Simulation summary

DFT (r2SCAN) gives spinel Yb2MnS4 a λ_dip (reflectance) of 580 nm and a R at the reflectance dip of 10 %. DFT (r2SCAN) gives Y2Cu2Bi (space group #127) a λ_dip (reflectance) of 490 nm and a R at the reflectance dip of 47 %.